* otherwise clean Si(001) 2×1, reaction I* + H* → HI(g) (recombinative desorption) at neighbouring atoms of two dimers in one row (Si-I and Ge-H), 2.36 nm² cell: HSE06-D3(BJ)//r²SCAN+rVV10 (remark: a state with two lone dangling bonds may have a lower, spin-polarized form; its k-points omit Γ, so the gap may be too wide) computed E_LUMO − E_HOMO of the thin slab after the step (surface states counted, any volatile product removed) 0.95 eV, energy of the slab's highest occupied state with respect to vacuum after reaction and desorption of any gaseous byproduct -5.48 eV, slab LUMO energy relative to vacuum after the reaction step (any gaseous product removed) -4.53 eV
* hydroxylated wurtzite ZnO(0001), with 5.6 bridging OH per nm², etch step *Zn + *OH + HI(g) → *Zn-I + H2O(g) (HI turning OH into H2O), 1.08 nm² cell: HSE06-D3(BJ)//r²SCAN+rVV10 (remark: the polar slab has an unscreened field) computed electronic band gap of the thin slab prior to the step, with surface states included 2.83 eV, vacuum-aligned HOMO level of the starting slab -5.01 eV, vacuum-referenced lowest unoccupied eigenvalue of the slab prior to the step -2.18 eV, computed post-step slab gap (thin slab, incl. surface states, free of gaseous products) 2.89 eV, E_HOMO − E_vac of the slab (after the step, any gaseous product desorbed) -6.10 eV, lowest unoccupied energy level of the slab relative to vacuum after the reaction step and removal of any gaseous product -3.20 eV
* a-Si3N4 with 4.3 NH2/nm² and 4.3 NH/nm², etch step (*N)2(*NH)Si(OH) + H2O(g) → (*N)(*NH)Si(OH)2 + *NH (H2O breaking the Si-N back bond (to *N)), at the Si that starts bonded to O at 1.64, N at 1.71, N at 1.79 and N at 1.86 Å, whose 1.86 Å bond breaks, 1.16 nm² cell: HSE06-D3(BJ)//r²SCAN+rVV10 (remark: one patch of a glass that a learned potential made; one site of one small amorphous model; the surface is metastable, as it has a lower form) computed electronic band gap of the thin slab prior to the step, with surface states included 4.48 eV, vacuum-aligned HOMO level of the starting slab -5.36 eV, vacuum-referenced lowest unoccupied eigenvalue of the slab prior to the step -0.88 eV, computed energy gap Eg of the thin slab with its surface states at the transition state 4.39 eV
* otherwise pristine GaP(110) surface, reaction H* + H* → H2(g) (recombinative desorption) at two bonded surface atoms (Ga-H and P-H), 1.25 nm² cell: HSE06-D3(BJ)//r²SCAN+rVV10 (remark: its k-points omit Γ, so the gap may be too wide) computed thin-slab band gap with surface states for the starting surface 2.40 eV, vacuum-referenced highest occupied level of the unreacted slab -5.97 eV, lowest unoccupied eigenvalue of the slab prior to the step (E_vac = 0) -3.56 eV, computed band gap Eg of the thin slab with surface states at the transition-state geometry 2.44 eV, computed E_LUMO − E_HOMO of the thin slab after the step (surface states counted, any volatile product removed) 2.34 eV, energy of the slab's highest occupied state with respect to vacuum after reaction and desorption of any gaseous byproduct -6.04 eV